DFT results

According to DFT (PBE), B2 HfIr [Pm-3m] has a ρ_calc of 17.34 g/cm3, an energy above the convex hull of competing phases of 96 meV/atom, a cohesive energy (E_coh) of 7.72 eV atom⁻¹ and a Fermi-level density of states of 0.89 per eV per atom.

At the DFT (r2SCAN) level, F3HgNa [Pnma, no. 62] shows a ρ_calc of 6.31 g/cm3, an energy above the convex hull of competing phases of 36 meV/atom and a cohesive energy (E_coh) of 2.95 eV atom⁻¹.

At the DFT (r2SCAN) level, Ni2Si2Th [I4/mmm, no. 139] shows a ρ_calc of 8.54 g/cm3, an energy above the convex hull of competing phases of 14 meV/atom, a cohesive energy (E_coh) of 5.77 eV atom⁻¹ and a Fermi-level density of states of 0.51 per eV per atom. In experiments on it, the density is 8.49 g/cm³ (ThCr2Si2 type, X-ray density, X-ray diffraction).

According to DFT (r2SCAN), CaH4O4P2 [C2/c, no. 15] has a ρ_calc of 2.01 g/cm3, an energy above the convex hull of competing phases of 43 meV/atom and a cohesive energy (E_coh) of 4.30 eV atom⁻¹. Measurements on it find a density of 2.02 g/cm³ (monoclinic).

At the DFT (r2SCAN) level, La2RuPd [Amm2] shows a ρ_calc of 8.25 g/cm3, an energy above the convex hull of competing phases of 28 meV/atom, a cohesive energy (E_coh) of 5.08 eV atom⁻¹ and a Fermi-level density of states of 0.43 per eV per atom.

At the DFT (r2SCAN) level, HfN2Ta [R-3m, no. 166] shows a ρ_calc of 14.53 g/cm3, an energy above the convex hull of competing phases of 197 meV/atom, a cohesive energy (E_coh) of 7.42 eV atom⁻¹ and a Fermi-level density of states of 0.32 per eV per atom.

At the DFT (r2SCAN) level, P2Ti [Pnma, no. 62] shows a ρ_calc of 4.28 g/cm3, a cohesive energy (E_coh) of 4.70 eV atom⁻¹ and a Fermi-level density of states of 0.20 per eV per atom. In experiments on P2Ti (phase not stated), the density is 4.272 g/cm³ (X-ray).

According to DFT (r2SCAN), NiPZr [P63/mmc, no. 194] has a ρ_calc of 6.80 g/cm3, an energy above the convex hull of competing phases of -46 meV/atom, a cohesive energy (E_coh) of 5.83 eV atom⁻¹ and a Fermi-level density of states of 0.56 per eV per atom.

At the DFT (r2SCAN) level, As4O8Th7 [P2/m, no. 10] shows a ρ_calc of 8.76 g/cm3, an energy above the convex hull of competing phases of 153 meV/atom and a cohesive energy (E_coh) of 7.06 eV atom⁻¹.

At the DFT (r2SCAN) level, F6MgSr2 [C2/c, no. 15] shows a ρ_calc of 3.85 g/cm3 and a cohesive energy (E_coh) of 5.18 eV atom⁻¹.

At the r²SCAN+rVV10 level, IK [P63/mmc, no. 194] shows a ρ_calc of 3.18 g/cm3, an energy above the convex hull of competing phases of 38 meV/atom and a cohesive energy (E_coh) of 2.84 eV atom⁻¹. Measurements on IK (B1, Fm-3m) find a density of 3.126 g/cm³. Measurements on IK (Fm-3m) find a cohesive energy of 527 kJ/mol (heats of formation).

At the DFT (r2SCAN) level, scheelite-type F4LiSc shows a ρ_calc of 3.42 g/cm3, an energy above the convex hull of competing phases of -9 meV/atom and a cohesive energy (E_coh) of 5.42 eV atom⁻¹.

At the DFT (r2SCAN) level, Ba2In2O5 [Ima2, no. 46] shows a ρ_calc of 6.33 g/cm3, an energy above the convex hull of competing phases of 1 meV/atom and a cohesive energy (E_coh) of 4.88 eV atom⁻¹.

At the DFT (r2SCAN) level, F4KLa [P4/mmm, no. 123] shows a ρ_calc of 4.11 g/cm3, an energy above the convex hull of competing phases of 19 meV/atom and a cohesive energy (E_coh) of 5.39 eV atom⁻¹.

At the DFT (r2SCAN) level, B4EuLaRu6 [Pmmm, no. 47] shows a ρ_calc of 9.69 g/cm3, an energy above the convex hull of competing phases of 37 meV/atom, a cohesive energy (E_coh) of 6.12 eV atom⁻¹ and a Fermi-level density of states of 0.73 per eV per atom.

According to DFT (r2SCAN), K3LuSi2O7 [P63/mmc] has a ρ_calc of 3.84 g/cm3, an energy above the convex hull of competing phases of -61 meV/atom and a cohesive energy (E_coh) of 5.69 eV atom⁻¹.

According to r²SCAN+D4, INTh [P4/nmm, no. 129] has a ρ_calc of 7.80 g/cm3 and an energy above the convex hull of competing phases of -368 meV/atom.

At the r²SCAN+rVV10 level, AlO3Sc [R3c, no. 161] shows a ρ_calc of 4.12 g/cm3, an energy above the convex hull of competing phases of 50 meV/atom and a cohesive energy (E_coh) of 6.89 eV atom⁻¹. Experiment gives AlO3Sc (perovskite, Pnma) a density of 4.28 g/cm³.

At the DFT (r2SCAN) level, ordered Na2W0.625Mo0.375O4 [Cmm2, no. 35] shows a ρ_calc of 4.63 g/cm3, an energy above the convex hull of competing phases of 0 meV/atom and a cohesive energy (E_coh) of 5.25 eV atom⁻¹.

At the DFT (PBE) level, rock-salt CTi [Fm-3m, no. 225] shows a ρ_calc of 4.89 g/cm3, an energy above the convex hull of competing phases of -32 meV/atom, a cohesive energy (E_coh) of 7.40 eV atom⁻¹ and a Fermi-level density of states of 0.14 per eV per atom. Experimentally, it has a density of 4.93 g/cm³ (fcc) and a cohesive energy of 7.1 eV per atom (cubic, atomization energy from thermochemical data at 298 K).

According to DFT (r2SCAN), Li6O8S3 [C2, no. 5] has a ρ_calc of 2.08 g/cm3, an energy above the convex hull of competing phases of 47 meV/atom and a cohesive energy (E_coh) of 4.32 eV atom⁻¹.

According to r²SCAN+U, KMn2O4 [C2/m] has a ρ_calc of 3.71 g/cm3 and an energy above the convex hull of competing phases of 14 meV/atom.

According to DFT (r2SCAN), Be2Lu2O7Si [P-421m, no. 113] has a ρ_calc of 6.92 g/cm3, an energy above the convex hull of competing phases of -2 meV/atom and a cohesive energy (E_coh) of 6.81 eV atom⁻¹.

According to DFT (r2SCAN), GeHf2SbTh2 [I4mm, no. 107] has a ρ_calc of 11.02 g/cm3, an energy above the convex hull of competing phases of 86 meV/atom, a cohesive energy (E_coh) of 5.81 eV atom⁻¹ and a Fermi-level density of states of 0.93 per eV per atom.

According to DFT (r2SCAN), NpSn3 [Pm-3m, no. 221] has a ρ_calc of 9.60 g/cm3, a cohesive energy (E_coh) of 3.88 eV atom⁻¹ and a Fermi-level density of states of 0.598 per eV per atom.

At the r²SCAN+rVV10 level, FKOPb [P4/nmm, no. 129] shows a ρ_calc of 5.24 g/cm3, an energy above the convex hull of competing phases of 95 meV/atom and a cohesive energy (E_coh) of 3.96 eV atom⁻¹.

At the r²SCAN+rVV10 level, Th2CoSi3 [Imm2] shows a ρ_calc of 8.59 g/cm3, an energy above the convex hull of competing phases of 41 meV/atom, a cohesive energy (E_coh) of 6.14 eV atom⁻¹ and a Fermi-level density of states of 0.58 per eV per atom.

According to DFT (PBE), AuIrSr2 [Fm-3m, no. 225] has a ρ_calc of 9.14 g/cm3, an energy above the convex hull of competing phases of 208 meV/atom, a cohesive energy (E_coh) of 3.71 eV atom⁻¹ and a Fermi-level density of states of 0.11 per eV per atom.

At the DFT (r2SCAN) level, Al2GdLuO6 [Pmn21, no. 31] shows a ρ_calc of 7.88 g/cm3, an energy above the convex hull of competing phases of 11 meV/atom and a cohesive energy (E_coh) of 6.85 eV atom⁻¹.

At the r²SCAN+rVV10 level, Y2MgTe4 [R-3m] shows a ρ_calc of 5.20 g/cm3 and a cohesive energy (E_coh) of 4.35 eV atom⁻¹.

According to optB86b-vdW, CdCu2I4 [C2/m, no. 12] has a ρ_calc of 5.76 g/cm3 and an energy above the convex hull of competing phases of 18 meV/atom.

At the r²SCAN+rVV10 level, ordered Hg0.5Zn0.5 [R-3m, no. 166] shows a ρ_calc of 11.58 g/cm3, a cohesive energy (E_coh) of 1.10 eV atom⁻¹ and a Fermi-level density of states of 0.319 per eV per atom.